Simulation summary

Within HSE06@PBE, a sheet of AlSe (+0.75% uniaxial strain along a shortest lattice vector) is found to have an electron affinity of 3.22 eV.